Computed values

Hf3TaS2Se6 (P2/m), sheet, 1 layer by HSE06+D3(BJ) → calculated band gap 0.0 eV
Co7Nb2(001) surface (No. 12), film thickness 5.8 Å by HSE03 → calculated band gap 0.0 eV
Cd5ZnHg6Se4Te8 (No. 42) by SOGGA → calculated band gap 0.0 eV
NiMnN2(110) surface (No. 122), film thickness 4.5 Å by HSEsol → calculated band gap 0.0 eV
Mg2PdSn2 (I41/amd), (001) surface, 9.8 Å film by sX-LDA → calculated band gap 0.0 eV
Cu5Sc6Mg(010) surface (No. 65), film thickness 6.9 Å by PBEsol → calculated band gap 0.0 eV
GaIn4AsSb4 (No. 160) by HSE06 → calculated band gap 0.0 eV
Ba3SrIn4P4 (I4mm) by HSE06 → calculated band gap 0.0 eV